According to DFT-r2SCAN, NaNb<sub>8</sub>O<sub>14</sub> [Pbam, #55] has a formation enthalpy of -2.64 eV/atom. At the DFT-HSE06 level, Ba4Pb3TiO12 [Im-3m] shows a formation enthalpy of -2.05 eV/atom.